{"compound": "α-cristobalite SiO2(101) slab bearing 4.9 single silanols (≡Si-OH) per square nanometer of surface", "system": "loss peak (mostly the O-H stretch of weakly hydrogen-bonded OH bonded to Si; the lower in wavenumber of 2 such) in the infrared difference spectrum (after less before, reacting groups only, field normal to the surface, 20 cm-1 line width) of the step O-H* + Mo(NMe2)4 → O-Mo(NMe2)3* + HNMe2, in-plane cell area of 1.6 nm²", "method": "r2SCAN+rVV10", "remark": "not checked against measurements; the product may have lower forms", "I_IR lost per cell (one line of equal height) [km/mol]": 36}
{"compound": "hydroxylated α-Al2O3(0001) with a bridging OH density of 15.3 nm⁻²", "system": "loss peak (mostly the O-H stretch of weakly hydrogen-bonded OH bonded to two Al) in the infrared difference spectrum (after less before, reacting groups only, field normal to the surface, 20 cm-1 line width) of the step O-SiMe3* + ZnEt2 → O-ZnEt* + SiMe3Et (earlier: SiMe3(NMe2) binds at O-H and loses NMe2 as HNMe2), in-plane cell area of 1.4 nm²", "method": "r2SCAN+rVV10", "remark": "not checked against measurements; the product may have lower forms", "I_IR lost per cell (one line of equal height) [km/mol]": 54}